Computed values

WTi2O6, (10-10) film, about 13 Å thick (on the ordered crystal's own axes), with V for the outermost Ti | PBEsol | mean distance to the nearest neighbour: 1.915 Å | height between the outermost atoms: 11.23 Å | distance from a replaced site to the nearest atom of the rest of the film: 1.881 Å
tetragonal intermetallic Zr₂CoAl₈ [P4/mmm] | MS-PBEl | density of states within about 0.4 eV of the Fermi level: 0.356 states/eV per atom